Compound; System; Functional; Remark; Result
low-density non-crystalline InGaZnO₄ (mass density 4.75 g/cm³); O atom (bonded to 1 In, 1 Ga and 1 Zn at 1.81 to 2.10 Å), undefected host, quenched structure no. 3; HSE06 on r²SCAN geometries; "such values missed their lab check; a learned potential made the glass"; nuclear quadrupole coupling constant C_Q of ¹⁷O 4.59 MHz
a-InGaZnO (In:Ga:Zn = 2:2:1); O atom (bonded to 4 In at 2.09 to 2.22 Å), undefected host, quenched structure no. 8; r²SCAN; "such values missed their lab check; a learned potential made the glass"; "nuclear quadrupole coupling constant C_Q of ¹⁷O 1.31 MHz; η (EFG) 0.63"